Simulation summary

* the reaction Mo(PhMe)2* → Mo(cyclo[C(CH2)CHCHCHCHCH])(PhMe)* + H* on Mo(110) precovered with 1.1 PhMe per nm², 1.75 nm² cell: optB88-vdW//rev-vdW-DF2 (remark: the same calculation in rev-vdW-DF2 missed its lab check on clean surfaces' barriers; the barrier may be far too high, as the path may not begin at the reactant's lowest pose; any barrier to entering the layer is left out) energy of the transition state relative to the gas-phase reactant -1.19 eV
* reaction chd* → cyclo[CH2CHCHCHCHCH]* + H* on Ru(0001) precovered with 1.3 dmbd per nm², 1.59 nm² cell, chd: 1,3-cyclohexadiene, dmbd: 2,3-dimethylbutadiene: r2SCAN+rVV10//rev-vdW-DF2 (remark: the same calculation in rev-vdW-DF2 missed its lab check on clean surfaces' barriers; any barrier to entering the layer is left out) energy of the transition state relative to the gas-phase reactant -2.49 eV